DFT results

HSE06+D3 predicts that AgBO2 in C2/c has a mean distance from Ag to its 2 nearest neighbours of 2.179 Å.